First-principles data

compound; symmetry; case; theory; remark; result
LiTlS; P4/nmm; Tl on S's site; r²SCAN+rVV10 with HSE06 band edges; further charges may be stable; "unpaired electrons (charge +3) 0.00; unpaired electrons (charge +2) 1; unpaired electrons (charge +1) 0.00"
λ-praseodymium borate; -; V(B) defect; r²SCAN with HSE06 band edges; -; "unpaired electrons (charge +2) 1; unpaired electrons (charge +1) 0.00; unpaired electrons (charge -1) 0.00; unpaired electrons (charge -2) 1; unpaired electrons (charge -3) 0.00"
sphene (calcium titanium silicate); C2/c, No. 15; V(Ti) defect; r²SCAN with HSE06 band edges; -; "unpaired electrons (charge -2) 0.00; unpaired electrons (charge -4) 0.00"
monoclinic Al1 Ge1 S3 Tl1; P21/m, No. 11; Mn(Ge) defect; r²SCAN with HSE06 band edges; further charges may be stable; "unpaired electrons (charge 0) 5; unpaired electrons (charge -2) 5"
trigonal In2 Mg2 Se5; P-3m1, No. 164; Se(In) defect; r²SCAN+rVV10 with HSE06 band edges; -; "unpaired electrons (charge +1) 0.00; unpaired electrons (charge 0) 1; unpaired electrons (charge -1) 0.00"
triclinic Ba1 F2 O7 Si2 Y2; P-1, No. 2; V(Si) defect, site 2i at 0.27 0.93 0.22; r²SCAN with HSE06 band edges; further charges may be stable; "unpaired electrons (charge +2) 0.00; unpaired electrons (charge +1) 1; unpaired electrons (charge 0) 0.00; unpaired electrons (charge -2) 0.00; unpaired electrons (charge -4) 0.00"
tetragonal Ca1 Mg3 N4 Si1; I41/a, No. 88; Si(Mg) defect, site 16f at 0.03 0.09 0.56; r²SCAN with HSE06 band edges; further charges may be stable; "unpaired electrons (charge +2) 0.00; unpaired electrons (charge +1) 1; unpaired electrons (charge 0) 0.00"
monoclinic strontium metaniobate; -; Sr(i) defect; r²SCAN with HSE06 band edges; further charges may be stable; "unpaired electrons (charge +2) 0.00; unpaired electrons (charge +1) 1"
rhombohedral Bi6 O12 Te1; R-3, No. 148; C(O) defect, site 18f at 0.04 0.17 0.88; r²SCAN+rVV10 with HSE06 band edges; further charges may be stable; "unpaired electrons (charge +2) 0.00; unpaired electrons (charge +1) 1; unpaired electrons (charge -2) 0.00"
rhombohedral Bi1 Sb1 Te3; R3m, No. 160; Te(Sb) defect; r²SCAN+rVV10 with HSE06 band edges; -; "unpaired electrons (charge +1) 0.00; unpaired electrons (charge 0) 1; unpaired electrons (charge -1) 0.00"
monoclinic Ag2 Ge1 Hg1 S2 Te2; C2, No. 5; Ni(Ge) defect; r²SCAN+rVV10 with HSE06 band edges; further charges may be stable; "unpaired electrons (charge 0) 2; unpaired electrons (charge -2) 2"
orthorhombic In1 La1 O4 Sr1; Pca21, No. 29; Mg(La) defect; r²SCAN with HSE06 band edges; -; "unpaired electrons (charge +1) 0.00; unpaired electrons (charge 0) 1; unpaired electrons (charge -1) 0.00"
orthorhombic C6H7N3O3; P212121, No. 19; V(N) defect, site 4a at 0.19 0.93 0.87; r²SCAN+rVV10 with HSE06 band edges; Its formation energy is below zero at every Fermi level, so either the crystal takes up this defect in bulk, or a competing phase that would limit it isn't listed; "unpaired electrons (charge +1) 0.00; unpaired electrons (charge 0) 1; unpaired electrons (charge -1) 0.00"
fluorite calcium fluoride; -; Li(Ca) defect; r²SCAN with HSE06 band edges; -; "unpaired electrons (charge +1) 0.00; unpaired electrons (charge 0) 1; unpaired electrons (charge -1) 0.00"
rhombohedral Cd4 Te5 Zn1; R3m, No. 160; Te(Zn) defect; r²SCAN+rVV10 with HSE06 band edges; -; "unpaired electrons (charge +2) 0.00; unpaired electrons (charge +1) 1; unpaired electrons (charge 0) 0.00; unpaired electrons (charge -1) 1; unpaired electrons (charge -2) 0.00"
monoclinic silver indium tungstate; P2/c, No. 13; W(In) defect; r²SCAN with HSE06 band edges; -; "unpaired electrons (charge +3) 0.00; unpaired electrons (charge +2) 1; unpaired electrons (charge +1) 2; unpaired electrons (charge 0) 3"
monoclinic B1 F2 K1 O1; P21/c, No. 14; V(F) defect, site 4e at 0.49 0.65 0.07; r²SCAN with HSE06 band edges; further charges may be stable; "unpaired electrons (charge +1) 0.00; unpaired electrons (charge 0) 1; unpaired electrons (charge -1) 0.00"
orthorhombic silicon diselenide; -; Al(Si) defect; r²SCAN+rVV10 with HSE06 band edges; further charges may be stable; "unpaired electrons (charge 0) 1; unpaired electrons (charge -1) 0.00"
zircon-type ScVO4; I41/amd; interstitial V; r²SCAN with HSE06 band edges; further charges may be stable; "unpaired electrons (charge +5) 0.00; unpaired electrons (charge +4) 1; unpaired electrons (charge +3) 2; unpaired electrons (charge +2) 3; unpaired electrons (charge +1) 2"
TbTaO4; C2/c; O vacancy, site 8f at 0.24 0.47 0.21; r²SCAN with HSE06 band edges; -; "unpaired electrons (charge +2) 0.00; unpaired electrons (charge +1) 1; unpaired electrons (charge 0) 0.00; unpaired electrons (charge -1) 1; unpaired electrons (charge -2) 0.00"
orthorhombic Co1 S3 Sb1; Pnma, No. 62; Co(Sb) defect; r²SCAN with HSE06 band edges; -; "unpaired electrons (charge 0) 0.00; unpaired electrons (charge -1) 1; unpaired electrons (charge -2) 2"
monoclinic Cu1 La1 S1 Te1; P21/c, No. 14; Zr(La) defect; r²SCAN with HSE06 band edges; further charges may be stable; "unpaired electrons (charge +1) 0.00; unpaired electrons (charge 0) 1"
CaZrV2O8; I-4m2; V on Zr's site; r²SCAN with HSE06 band edges; -; "unpaired electrons (charge +1) 0.00; unpaired electrons (charge 0) 1; unpaired electrons (charge -1) 2"
orthorhombic Bi2 O6 Te1; Cmce, No. 64; V(Bi) defect; r²SCAN with HSE06 band edges; "further charges may be stable; By its imaginary polar vibration the perfect crystal would distort at 0 K, and these numbers are for the undistorted form"; "unpaired electrons (charge +2) 1; unpaired electrons (charge +1) 2; unpaired electrons (charge -3) 0.00"
alpha-gallium phosphate; P3121, No. 152; S(O) defect, site 6c at 0.13 0.73 0.8; r²SCAN with HSE06 band edges; -; "unpaired electrons (charge +2) 0.00; unpaired electrons (charge +1) 1; unpaired electrons (charge 0) 0.00"
monoclinic Ge1 Nb2 O6; Cc, No. 9; F(O) defect, site 4a at 0.06 0.08 0.29; r²SCAN with HSE06 band edges; further charges may be stable; "unpaired electrons (charge +1) 0.00; unpaired electrons (charge 0) 1"
tetragonal Al1 Mn1 Si1; I4mm, No. 107; Sb(Si) defect; r²SCAN with HSE06 band edges; further charges may be stable; "unpaired electrons (charge +1) 0.00; unpaired electrons (charge 0) 1"
orthorhombic aluminum fluoride; Cmcm, No. 63; Cu(i) defect; r²SCAN with HSE06 band edges; -; "unpaired electrons (charge +2) 1; unpaired electrons (charge +1) 0.00; unpaired electrons (charge 0) 1; unpaired electrons (charge -1) 0.00"
orthorhombic strontium bismuth tantalate; Cmc21, No. 36; Li(Sr) defect; r²SCAN with HSE06 band edges; -; "unpaired electrons (charge +1) 0.00; unpaired electrons (charge 0) 1; unpaired electrons (charge -1) 0.00"
orthorhombic C8H6Cl2O4; Pnma, No. 62; V(Cl) defect; r²SCAN+rVV10 with HSE06 band edges; further charges may be stable; unpaired electrons (charge 0) 1
tetragonal Bi4 Hf3 Ni4; I-42m, No. 121; V(Hf) defect, site 4d at 0 0.5 0.25; r²SCAN with HSE06 band edges; further charges may be stable; "unpaired electrons (charge -1) 3; unpaired electrons (charge -3) 1; unpaired electrons (charge -4) 0.00"
BaZn3Sn4O12; Im-3; N on O's site; r²SCAN with HSE06 band edges; -; "unpaired electrons (charge +3) 0.00; unpaired electrons (charge +2) 1; unpaired electrons (charge +1) 2; unpaired electrons (charge 0) 1; unpaired electrons (charge -1) 0.00"